First-principles data

1. Sn17Ge2 (space group P1): HSEsol volume 33.9 Å³ per atom
2. cubic GeBr₂Cl₂ (space group F4̄3m): r2SCAN+D4 shear modulus 3 GPa, Young's modulus 7 GPa
3. monoclinic InAs₂Se₆ (space group C2/c): r2SCAN+rVV10 bulk modulus 15 GPa
4. Na3In2Hf4N8F (space group R-3m), (0001) surface: r2SCAN work function 1.94 eV
5. tetragonal TiNb₂O₃ (space group P4/mmm): r2SCAN volume 12.1 Å³ per atom
6. ScNb5C6 (space group C2/m): PBEsol density 7.25 g/cm³, energy above competing phases -9 meV/atom, states at Fermi level 0.30 per eV per atom
7. tetragonal In₂SeS₂ (space group I4₁md): derived from AMSET without the carriers' screening of phonons (r2SCAN's bands fitted to HSE06's, with spin-orbit coupling), and from the phonons' Boltzmann equation (r2SCAN+rVV10) peak figure of merit with holes at 900 K for the lattice scaled from 300 K 0.24
8. tetragonal Ga₂Se₅ (space group I4/m): HSEsol calculated band gap 2.29 eV
9. rhombohedral NaSnCl₃ (space group R3c): DD-r2SCANH with spin-orbit coupling excess of the least direct gap over the band gap by DD-r2SCANH 0.02 eV
10. orthorhombic K₂Te₂ (space group Pbam): HSE06 calculated band gap 0.94 eV
11. tetragonal Cu₄CdZnO₈ (space group I4̄), temperature: 300: r2SCAN lattice thermal conductivity along c at 300 K by the Boltzmann equation in r2SCAN 3.53 W/(m K)
12. tetragonal LiMgMn₂GeAs (space group P4mm): r2SCAN+DMFT at 600 K with no U on the anions and a fixed double counting, paramagnetic, from the conductivity under 0.5 eV plasma energy of the conductivity under 0.5 eV by DMFT 2.46 eV
13. monoclinic Sc₄TiC₄ (space group C2/m): r2SCAN density 3.68 g/cm³, energy above competing phases 119 meV/atom, cohesive energy 6.29 eV/atom, states at Fermi level 0.38 per eV per atom
14. orthorhombic OsSn₂ (space group Cmce): r2SCAN volume 20.9 Å³ per atom
15. trigonal Sn₃TeS₅ (space group P31m): r2SCAN+rVV10 energy of formation -0.43 eV per atom
16. orthorhombic CsLaSiO₄ (space group P2₁2₁2₁): r2SCAN volume 16.2 Å³ per atom
17. monoclinic MnV₅O₁₂ (space group P2/c): derived from displacements and Berry phases for the dielectric response (r2SCAN+U) mean frequency of the polar vibrations 243 cm⁻¹
18. tetragonal HfTiNi₂Ge₂ (space group P4̄m2): r2SCAN density 8.66 g/cm³, energy above competing phases 12 meV/atom, cohesive energy 5.45 eV/atom
19. NaSr4Al2B8O18Cl3 (space group P42nm): r2SCAN calculated band gap 4.84 eV
20. orthorhombic BaCr₂Si₂O₇ (space group Pnma), temperature: 600: r2SCAN+U (remark: without scattering by spins) lattice thermal conductivity in its best direction at 600 K by the Boltzmann equation in r2SCAN+U 2.04 W/(m K), mean lattice thermal conductivity with one isotope of each element at 600 K by the Boltzmann equation in r2SCAN+U 1.64 W/(m K), lattice thermal conductivity along a at 600 K by the Boltzmann equation in r2SCAN+U 1.12 W/(m K), lattice thermal conductivity along b at 600 K by the Boltzmann equation in r2SCAN+U 2.04 W/(m K), lattice thermal conductivity along c at 600 K by the Boltzmann equation in r2SCAN+U 1.71 W/(m K)
21. trigonal MgHf₂CoNi₂Sb₂As (space group P3m1): r2SCAN energy of formation -0.67 eV per atom
22. rutile HfO₂: r2SCAN0 energy of formation -3.84 eV per atom [measured: HfO2 (phase not stated): formation enthalpy -1140 kJ/mol]
23. hexagonal MgHfH₄ (space group P6₃mc): Ziman's formula (on r2SCAN's electron-phonon coupling, with PBEsol's spin-orbit correction) rise of the phonon-limited resistivity with temperature at 300 K in r2SCAN, with any correction for spin-orbit coupling 0.429 % per K
24. tetragonal Ni₃BeZn₂ (space group P4/mmm): r2SCAN phonon-limited resistivity at 300 K along the best direction in r2SCAN, with any correction for spin-orbit coupling 4.31 μΩ cm
25. tetragonal AlN (space group P4₂/mnm), temperature: 300, grain: 20: r2SCAN lattice thermal conductivity in its best direction at 300 K by the Boltzmann equation in r2SCAN 320.70 W/(m K), mean lattice thermal conductivity with one isotope of each element at 300 K by the Boltzmann equation in r2SCAN 251.43 W/(m K), share of the heat-carrying phonons' scattering that is by four-phonon collisions at 300 K by the Boltzmann equation in r2SCAN 2.2 %, free path beyond which half of the heat is carried at 300 K by the Boltzmann equation in r2SCAN 307.1 nm, lattice thermal conductivity along a at 300 K by the Boltzmann equation in r2SCAN 216.47 W/(m K), lattice thermal conductivity along b at 300 K by the Boltzmann equation in r2SCAN 216.47 W/(m K) [measured: AlN (phase not stated): thermal conductivity 180 W/(m K) (ceramic, sintered with 8% Y2O3, yttrium aluminate second phase)]
26. orthorhombic FeTi₂NbO₈ (space group Amm2): derived from displacements and Berry phases for the dielectric response (r2SCAN+U) lowest polar vibration 75 cm⁻¹
27. Nb3Mo2Ru2Ga2 (space group I4/mmm): PBEsol density 9.79 g/cm³, energy above competing phases 89 meV/atom, states at Fermi level 0.57 per eV per atom
28. tetragonal ZnBeSe₂ (space group P4̄m2): TASK calculated excess of the least direct gap over the band gap in TASK 0.05 eV
29. triclinic Li₅Ta₃O₁₀ (space group P1̄): r2SCAN energy of formation -2.80 eV per atom
30. GaAs, temperature: 300: PBEsol lattice thermal conductivity in its best direction at 300 K by the Boltzmann equation in PBEsol 38.06 W/(m K), mean lattice thermal conductivity with one isotope of each element at 300 K by the Boltzmann equation in PBEsol 38.75 W/(m K), share of the heat-carrying phonons' scattering that is by four-phonon collisions at 300 K by the Boltzmann equation in PBEsol 11.6 %, free path beyond which half of the heat is carried at 300 K by the Boltzmann equation in PBEsol 246.0 nm, lattice thermal conductivity along a at 300 K by the Boltzmann equation in PBEsol 38.06 W/(m K), lattice thermal conductivity along b at 300 K by the Boltzmann equation in PBEsol 38.06 W/(m K) [measured: thermal conductivity 48 W/(m K) (rounded guide value)]
31. Zn2Sn2As3P (space group C2): perturbation theory (r2SCAN) electronic permittivity, as AMSET was given it 12.6
32. YScAl6 (space group P4/mmm): r2SCAN logarithmic mean energy of the phonons that couple in r2SCAN 26.4 meV, product of λ and the phonons' mean square energy in r2SCAN 198 meV²